r2SCAN run on RhPt2Cu (P4/mmm) finished: formation energy = -0.10 eV per atom
r2SCAN run on InPt2MgBa (#119) finished: nearest neighbours (Pt–Pt) = 2.72 Å, nearest neighbours (Mg–Pt) = 2.75 Å, nearest neighbours (Pt–In) = 2.75 Å, nearest neighbours (Ba–Pt) = 3.41 Å
r2SCAN run on TaLiTe3O12 (#1) finished: quadrupole coupling size (Ta) = 690 MHz, highest NQR line (Ta) = 147 MHz
r2SCAN run on AlGa6Sc (#123) finished: mean Bader basin volume (Sc) = 11.6 Å³, mean Bader basin volume (Ga) = 18.7 Å³, mean Bader basin volume (Al) = 12.9 Å³
r2SCAN run on ZnPdBaSi2 (#119) finished: states at the Fermi level = 0.38 per eV per atom
r2SCAN run on Ti3In (Pm-3n) finished: interband ε2 (3 eV) = 12, interband ε2 (5 eV) = 7.3
r2SCAN run on GaZn3Pt2Ca2 (#8) finished: states at the Fermi level per eV per atom of its element (Ca 3d) = 0.42, states at the Fermi level per eV per atom of its element (Pt 5d) = 0.20, states at the Fermi level per eV per atom of its element (Zn 3d) = 0.009, states at the Fermi level per eV per atom of its element (Ga 4s) = 0.053, states at the Fermi level per eV per atom of its element (Ga 4p) = 0.76
r2SCAN+rVV10 run on HgBrCl (#11) finished: mean Bader charge (Hg) = 0.81 e, mean Bader charge (Br) = -0.34 e, mean Bader charge (Cl) = -0.47 e
r2SCAN run on AlAu4Ge (#15) finished: electrons per atom (filled shells, Au 5d) = 9.7, band centre from the Fermi level (filled shells, Au 5d) = -4.83 eV, electrons per atom (filled shells, Al 3p) = 2.4, band centre from the Fermi level (filled shells, Al 3p) = -4.80 eV, electrons per atom (filled shells, Ge 4s) = 1.7, band centre from the Fermi level (filled shells, Ge 4s) = -8.14 eV
r2SCAN run on IrNi2Co2 (#12) finished: magnetisation = 1.26 T, spin polarisation at Fermi level = -60 %
r2SCAN run on Co3Fe4 (#160) finished: interband ε2 (0.5 eV) = 28, interband ε2 (0.75 eV) = 30, interband ε2 (1 eV) = 28, interband ε2 (1.25 eV) = 25, interband ε2 (1.5 eV) = 19, interband ε2 (2 eV) = 18
r2SCAN run on Pt7MgSb2 (#139), Mössbauer signal from 121Sb nuclei finished: isomer shift against InSb (Sb) = 2.19 mm/s, quadrupole coupling (Sb) = 1.29 mm/s, field gradient Vzz (Sb) = -2.93 ×10²¹ V/m², field gradient's asymmetry (Sb) = 0.00
r2SCAN run on ZnPt3Mg4 (#139) finished: mean Bader basin volume (Mg) = 5.3 Å³, mean Bader basin volume (Pt) = 28.5 Å³, mean Bader basin volume (Zn) = 19.6 Å³
r2SCAN shifted to the HSE06 gap run on RbDyC2O6 (#15) finished: refractive index at long wavelengths = 1.64, electronic permittivity = 2.70, refractive index at 589 nm = 1.66, birefringence at long wavelengths = 0.111, birefringence at 589 nm = 0.115, Abbe number = 62
r2SCAN+rVV10 run on Sc3NaCl8 (#166) finished: states at the Fermi level per eV per atom of its element (Sc 3d) = 0.88, states at the Fermi level per eV per atom of its element (Cl 3p) = 0.032
r2SCAN run on Ti4VRh3 (I4/mmm) finished: calculated band gap = 0.00 eV
r2SCAN run on Cd3NaCsO4 (#8) finished: formation energy = -1.28 eV per atom
r2SCAN run on Rh3Co3W2 (#6) finished: elastic constant (C46) = 1.9 GPa
r2SCAN run on AlZnPtRu (#216) finished: mean Bader charge (Ru) = -0.96 e, mean Bader charge (Pt) = -1.70 e, mean Bader charge (Zn) = 0.55 e, mean Bader charge (Al) = 2.12 e
r2SCAN run on YLi2AsO (#123) finished: field gradient Vzz (As) = 2.90 ×10²¹ V/m², field gradient's asymmetry (As) = 0.00, quadrupole coupling size (As) = 21.8 MHz, highest NQR line (As) = 10.9 MHz, field gradient Vzz (O) = -1.88 ×10²¹ V/m², field gradient's asymmetry (O) = 0.00
r2SCAN run on Y4AuGa3 (Pmm2) finished: volume = 24.0 Å³ per atom
r2SCAN+U+rVV10 run on CrMg3I8 (#12) finished: volume = 34.0 Å³ per atom
r2SCAN run on SnIn2Au4 (#166) finished: states at Fermi level with spin-orbit coupling = 0.31 per eV per atom
r2SCAN run on CoPdSb4 (P2/m) finished: permittivity at 633 nm (ε1) = 5.5, permittivity at 633 nm (ε2) = 36